Calculated properties

HSE06 predicts that the complex formed by scandium incorporated on the hafnium sublattice and tantalum incorporated on the hafnium sublattice (Sc_Hf–Ta_Hf) in HfO2 (Pca21, no. 29) (charge +1, spin 1/2, about C1 symmetry, nucleus: O with 1 Sc at 2.15 Å and 2 Hf at 2.24 Å, with the most spin) (remark: the electron may be partly the host's own) has a p-orbital spin population in the atom's PAW sphere of 0.660 electrons.